First-principles data

With DFT-r2SCAN, we obtain for phosphorus replacing sulfur (P$_\text{S}$) (5-fold site) in Ba$_2$CuHgS$_4$ (P4/mmm, #123) (1 in 16) a unit cell dimension a of 4.561 Å, a unit cell dimension c of 11.11 Å, an average distance from the dopant site to its nearest neighbor of 2.344 Å and a per-atom volume change ΔV/V$_0$ of -1.412 %. Calculations on the (110) surface of LiF (Fm-3m) (4.3 Å film) with rSCAN yield an ionisation energy of 7.28 eV. Measurements on LiF (Fm-3m) find an ionisation energy of 12.3 eV (approximate; called work function, vacuum level to valence band top). Calculations on antimony replacing tin (Sb$_\text{Sn}$) in Br$_2$GeI$_2$Sn (P2/m, #10) (1 in 4) with rVV10 (remark: doubtful) yield a substitutional energy of 1.77 eV. Calculations on the (100) surface of GaAl (Aem2) (9.1 Å film) with DFT-PBE yield an electron work function of 4.13 eV. With DFT (LDA), we obtain for a Ge$_3$Si$_2$Sn(11$\bar{2}$0) slab (P3m1, #156) (4.1 Å film, hydrogen-capped) an EA of 2.83 eV. Calculations on a neutral vacancy on the selenium sublattice (V$_\text{Se}$) in SeTi (P6$_3$/mmc, #194) (36-atom cell, Ti-rich) with DFT-PBEsol yield a ΔE$_f$ of 1.69 eV. With DFT-r2SCAN, we obtain for a neutral vacancy on the germanium sublattice (V$_\text{Ge}$) in Ge$_2$N$_8$Si$_3$Sn (C2, #5) (28-atom cell) (remark: doubtful) a highest spin magnetic moment among all atomic sites of 0.566 Bohr magnetons. Calculations on Ti substituting for Nb in HfTaNbC3 (I4mm) (1 in 5) with DFT-PBE yield a substitutional energy of -0.66 eV.